First-principles data

Experimentally, Zn2SiO4 (willemite, R-3) has a band gap of 5.4 eV. With DD-RSH-CAM, we obtain for Zn₂SiO₄-II a computed largest Eg near the Fermi energy of 6.932 eV and a computed E_gap (HOMO-LUMO) of 6.932 eV.
With HSE06 hybrid DFT, we obtain for a neutral Rh vacancy in SrRhGeSi2 (space group I4mm) (25-atom cell) an electronic DOS in a window of about ±0.4 eV centered on the Fermi energy of 0.311 states/eV per atom.
Calculations on In₃GaSe₄Te₄ (space group P1) with PET-MAD-S 1.6+D3(BJ) (machine-learned potential) yield a θD^el of 166.9 K.
With vdW-DF3-opt1, we obtain for the TlInF₃(110) surface (space group C2/m) (8.4 Å thick film) (remark: doubtful: it includes the strain energy of another functional's geometry) an E_surf of 0.31 J/m^2.
Calculations on the (110) surface of NbCr (space group Pm-3m) (6.5 Å film) with r²SCAN+rVV10 yield an E_surf of 2.57 J/m^2.
With r2SCAN meta-GGA, we obtain for N incorporated on the O sublattice in CuAuO₂ (space group P6₃/mmc) (substitution level 1/16) a unit-cell parameter a of 2.983 Å, a lattice parameter c of 12.13 Å, a mean distance between the dopant and its 4 nearest neighbours of 1.967 Å and a lattice volume change on a per-atom basis of -0.269 %.
Calculations on the LaAu₃Ge(010) surface (space group Cm) (13.0 Å thick film) with HSE06 hybrid DFT yield a workfunction of 4.05 eV.
Calculations on the Sc₂Ni₆Si(0001) surface (space group P3̄m1) (21.2 Å thick film) with DFT (PBEsol) yield an E_surf of 1.82 J/m^2.
Calculations on AgAuSn₂Sb₂ (space group P4̄m2) with HSE06 hybrid DFT yield a mean atomic volume of 26.3 A^3/atom.
Calculations on Ga substituting for Ge in SnHfGe2O7 (space group C2) (25% Ga) with DFT (PBEsol) (remark: doubtful) yield a total spin moment per cell of 0.315 μB and a largest on-site spin moment of 0.066 μB.
With vdW-DF-cx+SOC, we obtain for the CsCeS₂(112̄0) surface (space group R3̄m) (4.2 Å thick film) (remark: doubtful: it includes the strain energy of another functional's geometry) an E_surf of 0.59 J/m^2.
With r2SCAN meta-GGA, we obtain for Ni₅Sn₇ (space group I4mm) an electronic DOS in a window of about ±0.4 eV centered on the Fermi energy of 0.413 states/eV per atom.
With rVV10, we obtain for an atomically thin sheet of SbSeCl (space group C2/m) (thickness of 4 layers) a computed smallest direct gap of 0.832 eV.
Calculations on ZrCoGa₂ (space group Cmcm) with MACE-MPA-0 (machine-learned potential) yield an E_form of -0.55 eV per atom.
With HSE06 hybrid DFT, we obtain for the CuSiAsS(112̄0) surface (space group R3m) (7.5 Å thick film) an electron affinity (EA) of 4.54 eV.
Calculations on an atomically thin sheet of Ti₂PS₂ (space group R3̄m) (1-layer) with rVV10 yield a cleaving energy of 0.47 J/m^2.
Calculations on Ge incorporated on the Cu sublattice in Pt₇Cu (space group Fm3̄m) (substitution level 1/4) with HSE06 hybrid DFT (remark: doubtful) yield a substitution energy of -0.65 eV.
Calculations on Sn₃SiGe₂N₈ (space group Cm) with DFT (PBEsol) yield a hardness (Vickers, empirical estimate) of 18.49 GPa, a longitudinal sound speed in the polycrystalline material of 7.381 km/s, a polycrystalline shear wave velocity of 4.265 km/s and a θD^el of 628.1 K.
With optPBE-vdW, we obtain for the neutral Ni vacancy in HfTiMoNi (space group P4mm) (vs. pure elements, 32 atoms/cell) (remark: doubtful: it includes the strain energy of another functional's geometry) an energy of formation of 1.92 eV.
Calculations on the neutral Nb vacancy in ScNb₂Si₂ (space group P4/mbm) (30-atom host supercell) with DFT-LDA yield an electronic DOS in a window of about ±0.4 eV centered on the Fermi energy of 0.605 states/eV per atom.
Calculations on the (001) surface of BaMgO2 (space group Pnma) (12.0 Å film) with DFT (PBEsol) yield an ionisation energy of 4.91 eV.
Calculations on Zr₃VS₈ (space group R3̄m) with rVV10 yield an E_form of -1.46 eV per atom.
Calculations on VMo8 (space group I4/mmm) with AM05 yield a computed Eg of 0.00 eV.
With HSE06 hybrid DFT, we obtain for RuPtNi₂Al₂ (space group P4mm) a computed Eg of 0.00 eV.